Calculated properties

When bismuth substituting for germanium (site 8 of 13) in trigonal SnGe13Si2 (#156) (1 of 39 replaced) is calculated with LDA (remark: doubtful), the substitutional energy is 1.4 eV.
When As substituting for Si (site 6 of 8) in Ge3Si4 (Imm2) (1 in 16) is calculated with LDA, the substitutional energy is 0.5 eV.
We ran SevenNet-l3i5 (machine-learned potential) on tantalum substituting for titanium in rock-salt titanium(IV) carbide (#225) (1 of 16 replaced) and found that its substitutional energy is 0.1 eV.
When Cl substituting for Se in Mg4P2Se (P4/mmm) (1 in 4) is calculated with r²SCAN, the substitutional energy is -1.2 eV.